| Compound | Symmetry | Functional | Result |
|---|---|---|---|
| FeRuZr<sub>2</sub> | #123 | r2SCAN | highest spin moment in any atom-centred sphere 1.66 Bohr magnetons |
| NbPt<sub>4</sub>Rh<sub>4</sub> | #139 | r2SCAN | modulus of rigidity 133 GPa; elastic modulus 345 GPa; Poisson ratio (ν) 0.29; ρ<sub>calc</sub> 16.1 g cm⁻³; B 275 GPa; elastic anisotropy (universal index) 0.34 |
| NiPd<sub>3</sub>Ti | #12 | r2SCAN | main component V<sub>zz</sub> of the EFG tensor at Ti 1.43 ×10²¹ V/m²; asymmetry parameter of the electric field gradient at Ti 0.93; absolute value of eQV_zz/h at the titanium nucleus 8.53 MHz; highest zero-field quadrupole resonance frequency of the Ti nuclei 1.66 MHz; main component V<sub>zz</sub> of the EFG tensor at Ni 3.11 ×10²¹ V/m²; asymmetry parameter of the electric field gradient at Ni 0.50 |
| Hf<sub>2</sub>NbRu<sub>3</sub> | #123 | r2SCAN | Fermi-level density of states g(E<sub>F</sub>) in the presence of SOC 0.57 per eV per atom; cohesive energy including spin-orbit coupling 6.77 eV/atom |
| Ca<sub>3</sub>Hf<sub>2</sub>N<sub>6</sub>Ta | #12 | r2SCAN | N_3d(E<sub>F</sub>) of Ca in states/(eV·Ca atom) 0.14; N_5d(E<sub>F</sub>) of Hf in states/(eV·Hf atom) 0.19; N_5d(E<sub>F</sub>) of Ta in states/(eV·Ta atom) 0.53; N_2p(E<sub>F</sub>) of N in states/(eV·N atom) 0.055 |
| AgCuGa<sub>2</sub>Y<sub>2</sub> | #156 | r2SCAN | absorption cross section per unit volume of a small sphere in water from 400 to 700 nm 24 μm²/μm³; absorption cross section per unit volume of a small sphere in water from 700 to 1350 nm 5.9 μm²/μm³ |
| CoGe<sub>4</sub>Ni<sub>3</sub> | #6 | r2SCAN | interband ε<sub>2</sub> at 0.5 eV 30; interband ε<sub>2</sub> at 0.75 eV 20; interband ε<sub>2</sub> at 1 eV 22; interband ε<sub>2</sub> at 1.25 eV 24; interband ε<sub>2</sub> at 1.5 eV 26; interband ε<sub>2</sub> at 2 eV 23 |
| Ga<sub>3</sub>Ir<sub>4</sub>Sc | #123 | r2SCAN | intensity reflection coefficient at 450 nm 49 %; intensity reflection coefficient at 550 nm 47 %; intensity reflection coefficient at 633 nm 47 %; intensity reflection coefficient at 650 nm 46 % |